Computed values

Task: estimate the HSE06 result for a Ga vacancy complexed with C replacing As in zinc-blende AsGa (remark: C_As–v_Ga can rearrange into a lower defect).
Answer: net spin moment (charge -1) 1 μB, net spin moment (charge -2) 2 μB and net spin moment (charge -3) 1 μB

Task: estimate the HSE06 result for Be on Ga's site next to Mg on Ga's site in β-Ga2O3 [C2/m].
Answer: net spin moment (charge 0) 0 μB, net spin moment (charge -1) 1 μB and net spin moment (charge -2) 0 μB

Task: estimate the HSE06 result for an O vacancy complexed with Mg replacing Al in theta-Al2O3 [C2/m].
Answer: net spin moment (charge +1) 0 μB and net spin moment (charge -1) 0 μB

Q: What does HSE06 give for Al on Si's site next to interstitial Li in alpha-quartz SiO2 [P3221] (remark: some electrons of Al_Si–Li_i(-2) may be the host's own)?
A: The net spin moment (charge -2) is 0 μB.